Calculated properties

* Ti3CrN4 (C2/m), (010) surface, 7.4 Å film: r²SCAN calculated band gap 0.0 eV
* AgCu2Cl3 (I-4m2), (100) surface, 7.5 Å film: HSE06 calculated band gap 2.3 eV